{"compound": "cubic Cu3Fe4NdO12", "space_group": "Im-3", "method": "r2SCAN+U", "isochoric specific heat at 298 K [J/(g K)]": 0.508}
{"compound": "Pr2Te4O11", "space_group": "C2/c", "method": "r²SCAN", "isochoric specific heat at 298 K [J/(g K)]": 0.348}